DFT results

DFT-r2SCAN gives Al on the Si site at the Σ3 (112)[1-10] symmetric tilt GB in CaF₂-type CoSi$_{2}$ (GB solute coverage = 0.96 atoms nm⁻²) a smallest distance between an aluminum atom and any cobalt atom of 2.34 Å, a smallest distance between an aluminum atom and any silicon atom of 2.49 Å, a net Bader charge of the Al solute atom of 2.19 e and a normal expansion relative to the clean grain boundary of 0.01 Å.